DFT results

When a Ti6BP2(10-10) slab in P-62m, hexagonal (22.6 Å thin film) is calculated with BLYP, the density of states N(E) averaged over approximately EF ± 0.2 eV is 0.711 states/eV per atom. We ran HSE on the neutral Sb_As defect (site 1 of 2) in Ga6P3As2Sb in Pm, monoclinic (24 atoms per supercell) and found that its calculated largest spacing between adjacent energy levels near the Fermi level is 1.372 eV and its calculated energy gap between occupied and unoccupied states is 1.372 eV. When the Be_Fe defect (next to 4 Fe and 4 Ga) in D03 Fe3Ga (1 of 24 replaced) is calculated with r²SCAN, the density of states N(E) averaged over approximately EF ± 0.4 eV is 0.640 states/eV per atom, the spin polarisation in the vicinity of the Fermi level is -48.07 %, the M_tot per cell is 57.92 μB and the max. atomic spin moment ms is 2.821 μB. When the neutral Mn_Fe defect in Mn2FeTaO6 in R3, rhombohedral (40 atoms per supercell) is calculated with r²SCAN, the M_tot per cell is 21 μB and the max. atomic spin moment ms is 4.265 μB. When Sc3Ni3LiZn2Al3 in Imm2, orthorhombic is calculated with vdW-DF2, the density of states N(E) averaged over approximately EF ± 0.4 eV is 0.570 states/eV per atom and the energy relative to the composition-weighted average of ScNiZnAl and ScNiLiAl in their F-43m forms is -5.793 meV per atom. When a GaB4As5(100) slab in Imm2, orthorhombic (3.5 Å thin film) is calculated with PBEsol+D3(BJ), the ionization energy is 5.4 eV. When a Zr8Au(110) slab in I4/mmm, tetragonal (13.5 Å thin film) is calculated with r2SCAN+SOC, the work function is 3.9 eV. When a SrCu2SiS4(100) slab in I-42m, tetragonal (9.2 Å thin film) is calculated with r²SCAN, the EA is 3.4 eV. We ran HSE on VCoNi2Si5 in Imm2, orthorhombic (remark: doubtful: it includes the strain energy of another functional's geometry) and found that its ΔEf is -0.4 eV per atom. When Mg4SnSe5 in Imm2, orthorhombic is calculated with PET-OMat-S (machine-learned potential), the ΔEf is -1.0 eV per atom. We ran MS-PBEl on an isolated sheet of NbTi2Te6 in C2/m, monoclinic (thickness of 2 layers) and found that its density of states N(E) averaged over approximately EF ± 0.2 eV is 0.543 states/eV per atom. We ran r²SCAN on a thin film exposing the (111) face of Ti6In2N (~10 Å thick, indexed on the ordered crystal's axes, outermost In replaced by Sc) and found that its net magnetization is 0.6 μB/atom. We ran r2SCAN+D3(BJ) on an isolated sheet of Bi4Sb2Se4Te5 in Cm, monoclinic (number of layers: 1) (remark: doubtful) and found that its EA is 4.5 eV. We ran HSE on the F_N defect (site 1 of 2) in γ-Nb4N3 in I4/mmm, tetragonal (1 of 15 replaced) and found that its density of states N(E) averaged over approximately EF ± 0.4 eV is 0.296 states/eV per atom. When YAgAl in P-62m, hexagonal is calculated with r²SCAN, the V/N is 21 Å^3/atom. When SrMo6PS7 in P1, triclinic (dopant pair: middle) is calculated with CHGNet 0.3.0 (machine-learned potential) (remark: doubtful: the cell, or its vacuum, may be too small for this result), the pairwise interaction energy ΔE_int (positive = repulsive) is -0.261 eV. We ran MACE-MPA-0 (machine-learned potential) on CaY5Ru4 in P4/mmm, tetragonal and found that its VRH shear modulus G is 35.89 GPa, its VRH Young's modulus is 91.39 GPa, its C11 is 165.4 GPa, its C12 is 27.01 GPa, its C13 is 32.14 GPa and its C33 is 102.8 GPa. We ran MS2 on the neutral P_Sb defect in Al6P2As3Sb in P3m1, trigonal (48-atom supercell, referenced to the pure elements) (remark: doubtful: it includes the strain energy of another functional's geometry) and found that its formation energy is -1.4 eV. When ZrTiSn in P-62m, hexagonal is calculated with r²SCAN, the unit cell dimension a is 7.474 Å, the c-axis lattice parameter is 3.884 Å, the mass density is 6.834 g/cm^3, the mean nearest-neighbour (NN) spacing is 2.835 Å and the minimum interatomic distance is 2.719 Å. When the Pb_Bi defect in BiTeSe4 in P-1, triclinic (1 of 6 replaced) is calculated with r2SCAN+D3(BJ), the density of states N(E) averaged over approximately EF ± 0.4 eV is 0.436 states/eV per atom. We ran MACE-MPA-0 (machine-learned potential) on Mn2CoZn in F-43m and found that its lowest q = 0 optical phonon frequency ν_opt (minus sign if imaginary) is 171.5 1/cm. When the neutral Vac_Ti defect in TiPdNiAl in F-43m, cubic (32 atoms per supercell) is calculated with HSE, the density of states N(E) averaged over approximately EF ± 0.4 eV is 0.443 states/eV per atom. We ran r²SCAN on a MgPd5Al4(101) slab in P4/mmm, tetragonal (8.9 Å thin film) and found that its density of states N(E) averaged over approximately EF ± 0.2 eV is 0.368 states/eV per atom. We ran mBEEF on a neutral V vacancy in NbVAl2 in P4/mmm (32-atom cell, from the pure elements) (remark: doubtful: it includes the strain energy of another functional's geometry) and found that its formation energy is 1.4 eV.